First-principles data

With r2SCAN meta-GGA, we obtain for the Se_O defect in tungsten(VI) oxide (space group P2_1/c) (site 4e (2 × W, mean bond length 1.97 Å)) a Bader charge of the Se atom in charge state +6 of 2.14 e, a Bader charge of the Se atom in charge state +4 of 1.17 e, a Bader charge of the Se atom in charge state +2 of 0.24 e and a Bader charge of the Se atom in charge state 0 of -0.46 e. With r²SCAN+rVV10, we obtain for the Se_Sb defect in ordered AlSb0.75As0.25 (space group P-43m) (chemically ordered alloy) a Bader charge of the Se atom in charge state +1 of -1.57 e.